CaRhPt2B in P4/mmm was studied in r2SCAN, where its average interband ε₂ between 800 and 2500 nm equals 31.

MoSi2-type Ti2Zn was studied in r2SCAN, where its average interband ε₂ between 800 and 2500 nm equals 24.

Within r2SCAN, intermetallic Zr6IrIn2 in P-62m, #189 is found to have an average interband ε₂ between 800 and 2500 nm of 32.

Within r2SCAN, LaCoNiSi2 (lanthanum cobalt nickel silicide) in I-4m2, #119 is found to have an average interband ε₂ between 800 and 2500 nm of 20.

Within r2SCAN, intermetallic RhPt in P4/mmm, #123 is found to have an average interband ε₂ between 800 and 2500 nm of 56.

intermetallic RuRhPt in Imm2, #44 was studied in r2SCAN, where its average interband ε₂ between 800 and 2500 nm equals 109.

Pd3PtSb in C2/m was studied in r2SCAN, where its average interband ε₂ between 800 and 2500 nm equals 44.

Within r2SCAN, SrPd11Si (strontium palladium silicide) in C2/m, #12 is found to have an average interband ε₂ between 800 and 2500 nm of 45.